Compound; Symmetry; System; Functional; Ionization energy [eV]
ordered Cs0.5Na0.5Au(1 1 0) surface; P4/mmm; 5.6 Å film; PBE; 3.15